With rev-vdW-DF2, we obtain for the band of the scissor of CH2 bonded to C and S (one mode per cell) at the reacting site after the step EtSH → SEt* + H* (EtSH dissociates at a bond to H) on pristine Mo(110) (1.1 nm² supercell) (remark: not checked against measurements; the product may have lower forms) an infrared band strength per cell for out-of-plane polarisation of 0.5 km/mol.
Calculations on the adsorbed product of the step O-H* + ZrCp(NMe2)3 → O-Zr(C5H5)(NMe2)2* + HNMe2 on hydroxylated monoclinic HfO2(-111), with 2.3 terminal OH, 2.3 bridging OH and 2.3 H2O per nm² (coverage 0.76 per nm²) with r2SCAN on r2SCAN+rVV10 geometries (remark: the product may have lower forms) yield a ΔE_vac relative to the adsorbate-free surface of -0.12 eV.
Calculations on the gas-phase ligand exchange MoI4 + Zn(C2H5)2 → Mo(C2H5)I3 + Zn(C2H5)I with PBE0-D3(BJ)//ωB97X-D3(BJ) (remark: not checked against measurements) yield an enthalpy of activation at 298 K (triplet pathway, from separated reactants) of -19.2 kJ/mol.
With r2SCAN+rVV10, we obtain for initially bare MgO(100) after substitution of 5.7 O/nm² by S (surface unit cell of 1.41 nm²) (remark: a rebuilt layer, which a real surface needn't reach) a Bader charge state (average net charge) of newly added S attached to 4 Mg of -1.66 e and an average S–Mg distance for added S with 4 bonded Mg neighbours of 2.438 angstrom.
Calculations on a surface Si atom (bonded to O and 3 N, and to O of the adsorbate; 2.0 Å below the adsorbate-free surface's top heavy atom) beside intact adsorbed butanal on non-crystalline Si₂N₂O with 1.7 NH₂, 3.4 OH and 3.4 NH terminations per nm² (θ = 0.85 nm⁻²) with r2SCAN ΔSCF on r2SCAN+rVV10 geometries (remark: its lab check passed, but had no case like this; one small patch, and a learned potential made the glass; the surface is metastable, as it has a lower form) yield a binding energy Eb of the silicon 2p3/2 level with respect to the vacuum level of the surface without adsorbates (calibrated to one measured line) of 107.30 eV, an EB(Si 2p3/2) − EB(substrate Si 2p3/2) of 0.64 eV, a Si 2p3/2 BE shift from the substrate line (initial-state part only) of 0.72 eV and a final-state (screening) contribution to the Si 2p3/2 binding energy shift from the substrate line of -0.08 eV.
With HSE06 on r2SCAN+rVV10 geometries, we obtain for vacancy-compensated Sc-doped ZrO₂ (monoclinic, P21/c) with 12.5% Sc on cation sites and 3.12% vacancies on O sites (Zr₂₈Sc₄O₆₂ SQS supercell, one configuration, matched to the polar phase's (001) plane at -2% biaxial strain, own lowest-energy orientation) (remark: not checked against measurements) a calculated E_gap (counting any defect levels) of 5.09 eV.
Calculations on Mn substituting for Ga complexed with F substituting for N in GaN (charge -1, spin 5/2, about C1 symmetry, nucleus: Ga with 4 N at 1.91 to 1.97 Å, 3.15 Å from the atom with the most spin) with DD-PBE0 on HSE06 geometries yield an e²qQ/h for ⁶⁹Ga of -10.3 MHz and a ∫(ρ↑ − ρ↓) dV over the atom's Voronoi cell of 0.011 electrons.
Calculations on AlN(0001) after 4.0 HF per nm² adsorb on a surface having three Al–OH and one Al–H₂O per four top-layer Al atoms (surface unit cell of 1.00 nm²) with r2SCAN+rVV10 (remark: a rebuilt layer, which a real surface needn't reach; the polar slab has an unscreened field; the starting surface has a lower form) yield a Bader charge state (average net charge) of newly added H attached to 1 N of 0.41 e and an average H–N distance for added H with 1 bonded N neighbours of 1.029 angstrom.
With r²SCAN, we obtain for the In vacancy complexed with N substituting for O in bixbyite In₂O₃ (In sublattice position coordinated by 6 O atoms, mean separation 2.19 Å, total spin magnetization 0 μB (charge state +2), 1 μB (charge state +1)) (remark: it has rearranged away from the named sites; one charge is never the lowest (negative U); this method missed its lab check) a transition level ε(2+/+) measured from the VBM of 1.53 eV and a transition level ε(2+/+) measured down from the CBM of 0.13 eV.
Calculations on dissociation of adsorbed Si₃H₈ into SiH₃SiH₂SiH₂* and H* on Si-terminated NbSi₂(101̄2) bearing 7.8 CH₃ per nm² (1.53 nm² surface supercell) with r2SCAN+rVV10//rev-vdW-DF2 (remark: the same calculation in rev-vdW-DF2 missed its lab check on clean surfaces' barriers; the surface itself rearranges; may include a further rebuilding of the surface; getting through the layer probably has a higher barrier; the top lies below the separated reactants or products) yield a TS energy vs. gas-phase reactant of -0.41 eV.
Calculations on Hg substituting for Sn in cassiterite (SnO₂) (charge +1, spin 1/2, about C2h symmetry, nucleus: Hg with 6 O at 2.04 to 2.21 Å, part of the defect, 2.21 Å from the atom with the most spin) with PBEsol on HSE06 geometries (remark: the isotropic part lacks core polarization) yield a ¹⁹⁹Hg isotropic hyperfine coupling constant A_iso of -403 MHz and an anisotropic ¹⁹⁹Hg hyperfine constant b (A∥ = a + 2b) of 99.3 MHz.
With PBEsol at r2SCAN's lattice, we obtain for Li on Ga's site in zinc-blende GaAs (F-43m) (charge -2, Td symmetry, local vibrational mode: the only one, 3-fold degenerate) a vibrational wavenumber in the harmonic approximation using a cell with 64 sites and a single k point of 449 1/cm.
With RPBE//rev-vdW-DF2, we obtain for N₂ adsorbed on Ru(0001) precovered with 1.3 dmpd per nm² (1.59 nm² cell, dmpd: 2,4-dimethylpentadienyl) (remark: the same calculation in rev-vdW-DF2 missed its lab check on clean surfaces; the clean surface's cell may differ in width) an adsorption energy relative to that on the clean surface (positive = destabilized) of 0.02 eV.
Calculations on Ga substituting for Si complexed with Ga substituting for Si in alpha-quartz SiO₂ (P3₂21) (charge -1, spin 1/2, about C1 symmetry, nucleus: Ga with 4 O at 1.77 to 1.92 Å, part of the defect, 1.92 Å from the atom with the most spin) with HSE (remark: the isotropic part lacks core polarization) yield a gallium-69 contact hyperfine constant of -67.6 MHz and a ⁶⁹Ga anisotropic hyperfine parameter b (A∥ = a + 2b) of -1.41 MHz.
Calculations on a regular As-As bond with added 2 F near the interface of Al2O3 on As-terminated In0.5Ga0.5As(001) (1.2 Å into the In0.5Ga0.5As from interface 1, the upper As-terminated (001) face of In0.5Ga0.5As against Al2O3) with HSE (remark: one site in one model; the passivant doesn't stay bonded at the defect; the defect moves or rebonds away from this site; this method missed its lab check) yield an A_iso(75As) of the atom with the highest spin population, q = -1 of 261.0 MHz.
Calculations on an ordered monolayer of the phosphonic acid C12H24F3O3P (R-PO(OH)2 → RPO3H* + ½ H2, R = 12,12,12-trifluorododecyl) on clean rhodium (111) surface (coverage 4.02 molecules nm⁻², 1 per surface cell) with optB88-vdW on rev-vdW-DF2 geometries (remark: not checked against measurements; noisy by about 0.05 eV) yield a substrate work function before coating of 5.47 eV.
Calculations on a 6-atom Zn cluster on the hydroxylated α-Al₂O₃(0001) surface (bridging OH density 15.3 nm⁻²) (lowest in energy among the heaped or upright isomers) with r2SCAN+rVV10 yield a minimum Zn–Zn distance within the cluster of 2.44 angstrom, a distance to the nearest surface O atom of 2.09 angstrom, a Q_Bader of the cluster of 0.07 e, a Σm_Hirshfeld over the cluster atoms (spin only) of 0.0 μ_B and a cluster–support adhesion energy, E_adh (gas-phase cluster fixed in the adsorbed geometry as reference, positive for binding) of 1.63 eV.
With r2SCAN-D4/SMD//B3LYP-D4, we obtain for the aqueous cleavage of the In-O bond of In(OH)2(H2O)-OGa(OH)2(H2O) (a cluster model of an oxide of In, Ga, Zn or Sn, such as IGZO or ITO) by H3PO4 (3 further explicit waters, etchant at 1 mol/L, a path on which the metal first binds the new group) (remark: this method missed its lab check; includes the metal's uptake of water; the metal may hold too few waters; forms with a further bridge, which can be much lower, were left out) a Gibbs free energy of the intermediate (bond intact, new non-water ligand on the metal) relative to the separated reactants at 25 °C of -111.2 kJ/mol, a Gibbs energy of the In–O cleavage transition state (TS2) at 25 °C measured from the reactants at infinite separation of -72.8 kJ/mol and a ΔG(separated reactants → product complex) at 25 °C of -105.0 kJ/mol.
With HSE, we obtain for N substituting for O complexed with N substituting for O in zircon-type ZrSiO₄ (charge -1, spin 1/2, about C1 symmetry, nucleus: Zr with 2 N at 2.04 to 2.26 Å and 6 O at 2.17 to 2.38 Å, 2.26 Å from the atom with the most spin) (remark: this charge is never the stable one; the isotropic part is numerically unsure by about 3 MHz; the isotropic part lacks core polarization) a smallest-magnitude principal value of the ⁹¹Zr hyperfine tensor of 9.52 MHz, an A(⁹¹Zr) principal value (middle in magnitude) of 10.1 MHz and a largest-magnitude principal value of the ⁹¹Zr hyperfine tensor of 11.3 MHz.
With r²SCAN, we obtain for an excess chlorine atom in a-Ru₃₇Ta₃₇N₂₆ (not ZPE-corrected, mean across cells) (remark: not checked against measurements; a most stable site has a host atom moved to another place, and a lower one may have been missed; an unconverged hop may be higher; a site's energy may be too low, if the glass itself settled; leaves out a cell with no converged saddle; for H in metallic glasses such barriers are mostly above the measured ones; a learned potential made the glass) a diffusion barrier of 3.41 eV.
With HSE06-D3(BJ)//r2SCAN+rVV10, we obtain for the reaction CH3* + H* → CH4(g) (recombinative desorption) at two top atoms that face each other across a trough (Al-CH3 and As-H) on otherwise clean AlAs(110) surface (1.36 nm² surface cell) (remark: r2SCAN+rVV10 missed its lab check on barriers) a reaction barrier of 1.10 eV and a reverse activation barrier Ea,r with respect to the adsorbed products of 1.68 eV.
With RPBE, we obtain for an isolated Zn adatom at the B-type step (triangular microfacet) on Au(111) (remark: the same calculation in r2SCAN+rVV10 missed its lab check on barriers) a diffusion barrier for hops on the terrace above the step of 0.096 eV, an Ed for hopping along the lower side of the step edge of 0.062 eV, a step-down diffusion barrier via the hopping mechanism, relative to the upper-edge site of 0.101 eV, an Ehrlich–Schwoebel barrier for hopping (step-descent saddle energy minus terrace saddle energy) of -0.093 eV, a push-out barrier for step descent, from the upper edge of 0.134 eV and an EES (exchange), descent saddle relative to terrace saddle of -0.060 eV.
Calculations on one Ar atom on free-standing graphene with a trivacancy with rev-vdW-DF2 on r2SCAN+rVV10 geometries (remark: r2SCAN+rVV10 missed its lab check on the few such cases measured; assumes that the spin changes freely; partly strain, at r2SCAN+rVV10's lattice constant) yield an Ea for membrane permeation (from the physisorbed state) of 4.72 eV.
With r²SCAN, we obtain for iodine-doped ZnSe (F-43m) with a dopant concentration of 6.9×10²⁰ atoms/cm³ (3.12% of the selenium replaced) (neutral dopants in a periodic supercell, undoped r2SCAN lattice parameters) (remark: not checked against measurements; rough, as the carriers share unlike valleys) a mean linear strain ε_lin if the fixed-cell constraint were released of 0.620 %, a linear lattice dilation per unit dopant density of 9.02 Å^3 and a calculated band gap change due to dopant-induced lattice strain alone of -0.080 eV.